At the r²SCAN level, Tc₂Tm (space group No. 194) shows a formation enthalpy of -0.3 eV atom⁻¹.
According to r²SCAN, Rh₄CoY₅ (space group No. 123) has a formation enthalpy of -0.7 eV atom⁻¹.